Calculated properties

At the r2SCAN level, the (010) surface of LiScSiO4 (Pnma) (remark: may be polar) shows a surface energy of 1.5 J/m2.

According to a learned potential, on slabs that it relaxed and DFT didn't, KZr<sub>2</sub>Se<sub>4</sub> (Cmcm) has a mean surface energy of the equilibrium shape, from slabs that a learned potential relaxed and DFT didn't of 0.56 J/m², a share of the equilibrium shape on its main form of face, from slabs that a learned potential relaxed and DFT didn't of 37 %, a flatness of the equilibrium shape, from slabs that a learned potential relaxed and DFT didn't of 1.22, an elongation of the equilibrium shape, from slabs that a learned potential relaxed and DFT didn't of 1.01 and a sphericity of the equilibrium shape, from slabs that a learned potential relaxed and DFT didn't of 0.90.

At the r2SCAN+rVV10 level, a (0001)-oriented surface of Nb<sub>4</sub>Sn<sub>2</sub>C<sub>3</sub> (P-3m1) shows a work function of 5.2 eV.

According to r2SCAN, a (1 1 0)-oriented surface of Ni<sub>2</sub>NbIn (Fm-3m) (slab: large) has an adsorption energy of H by r2SCAN of -1.00 eV, an adsorption energy of N by r2SCAN of -1.92 eV and an adsorption energy of H less that of N by r2SCAN of 0.92 eV.

At the RPBE level, the (001) surface of Ti7Rh10Ga3 (Cm) (remark: on the first side of (001), nearest to Ti) shows a barrier to splitting gaseous H2 in RPBE of 0.15 eV.

According to r2SCAN, the (02-21) surface of MoO3 (R3c) has a surface energy of 0.6 J/m2.

According to derived from HSE06, and from the study of doping limits (r2SCAN, against HSE06's band edges), NaCdInI<sub>4</sub> (Pnma) has a span between the two doping limits of 0.54 eV.

At the band alignment (HSE06, as a correction to r2SCAN) level, a (2 0 1)-oriented surface of SmHfTaO<sub>6</sub> (P2<sub>1</sub>2<sub>1</sub>2<sub>1</sub>) (against: GaAs) (remark: about 0.9 eV more on a face of like energy; 4f levels left out) shows a barrier for holes from GaAs by HSE06 of 2.04 eV.

At the HSE06 level, Cd<sub>4</sub>Te<sub>2</sub>SeS (Pc) shows a calculated band gap of 1.7 eV.

At the r2SCAN level, HfZrRu<sub>4</sub>Si<sub>2</sub> (P4/mmm) shows a density of 10.37 g/cm³, an energy above competing phases of 2 meV/atom and a cohesive energy of 6.64 eV/atom.

At the r2SCAN level, magnesium orthogermanate (Mg<sub>2</sub>GeO<sub>4</sub>) (Fd-3m) shows a formation energy of -2.6 eV/atom.

At the r2SCAN+rVV10 level, Ba<sub>3</sub>As<sub>2</sub>Se<sub>6</sub> (R3c) shows a formation energy of -1.4 eV/atom.